| Crystal | Symmetry | Case | Theory | Remark | Surface energy per unit area [J m⁻²] |
|---|---|---|---|---|---|
| NaMg2InSe4 | I-42m | (100) surface, 12.5 Å film | PBEsol+D3 | doubtful: it includes the strain energy of another functional's geometry | 0.79 |
| K2PtH4 | P42/mnm | (100) surface, 5.6 Å film | DFT-PBEsol | - | 0.22 |